[HSE06 on r2SCAN geometries] non-crystalline InGaZnO4, defect-free (remark: such values missed their lab check, which had only other elements; a learned potential made the glass): mean absolute C_Q(¹¹⁵In), avg. of 8 quenched samples = 211 MHz, smallest site-averaged ¹¹⁵In C_Q magnitude among 8 quenched models = 194 MHz, average magnitude of the ¹¹⁵In quadrupole coupling constant C_Q, highest of 8 melt-quenched structures = 241 MHz, scatter (1σ) of the mean size of the quadrupole coupling C_Q of ¹¹⁵In (over 8 quenched samples) = 16 MHz